Computed values

NaScPb2O6 (R3), In substituting for Pb (site 1 of 2), 1 in 6
functional: PET-OMat-S (machine-learned potential)
substitution energy: -0.3 eV